SiTe2 in P-3m1 / LDA / bulk modulus K 31 GPa
Bi4Tl7Rb3 in #12 / r2SCAN+rVV10 / bulk modulus K 26 GPa
Hf4CN in #109 / r2SCAN+rVV10 / bulk modulus K 198 GPa
VPaO5 in #15 / r2SCAN+rVV10 / bulk modulus K 39 GPa
Fe2Mg in #227 / r2SCAN / bulk modulus K 94 GPa
MgHfO3 in R3c / r2SCAN+rVV10 / bulk modulus K 174 GPa
orthorhombic NH4MnF3 perovskite / r2SCAN+U / bulk modulus K 72 GPa
WSrN3 in #14 / r2SCAN+rVV10 / bulk modulus K 57 GPa
Zr6ON5 in C2/m / r2SCAN / bulk modulus K 248 GPa
Ho2Pt2Cd3 in Cmmm / r2SCAN / bulk modulus K 78 GPa
Bi6SeO12 in R-3 / r2SCAN / bulk modulus K 77 GPa
Pr2CF2 in #164 / r2SCAN+rVV10 / bulk modulus K 114 GPa
Os3Co5 in #65 / r2SCAN / bulk modulus K 259 GPa
Bi3TeS2 in P-3m1 / r2SCAN+D4 / bulk modulus K 32 GPa
NaSn4Se8 in P-3m1 / r2SCAN+rVV10 / bulk modulus K 25 GPa
Ge2S3 in Pnma / r2SCAN+rVV10 / bulk modulus K 30 GPa
ZnSnSbP in Cc / r2SCAN / bulk modulus K 59 GPa
Mn4H7 in #215 / r2SCAN+rVV10 / bulk modulus K 132 GPa
MnBiCa2O6 in #14 / r2SCAN / bulk modulus K 152 GPa
Ni25Ba6S27 in #221 / r2SCAN / bulk modulus K 67 GPa
HgZn2Se3 in Imm2 / r2SCAN / bulk modulus K 60 GPa
Mn10Ge3Si3 in #189 / r2SCAN / bulk modulus K 129 GPa
Rb2Te2 in P-62m / r2SCAN+D3 / bulk modulus K 14 GPa
Ga2BiS4 in #126 / r2SCAN / bulk modulus K 25 GPa
potassium tetracyanothallate(III) in #88 / r2SCAN / bulk modulus K 10 GPa
perovskite rubidium manganese fluoride / r2SCAN+rVV10 / bulk modulus K 73 GPa [lab value: bulk modulus = 67.5 GPa (perovskite, 300 K, adiabatic, ultrasonic pulse)]
Pd3Ti2 in #63 / r2SCAN / bulk modulus K 171 GPa
HgZr3O in #221 / PBEsol / bulk modulus K 151 GPa
In2Ir2Mg3 in #166 / r2SCAN / bulk modulus K 102 GPa
Al2CoMn in #139 / r2SCAN / bulk modulus K 140 GPa
Ga16Co3Y4 in #123 / r2SCAN / bulk modulus K 97 GPa
HfGeTe4 in #36 / r2SCAN+D4 / bulk modulus K 26 GPa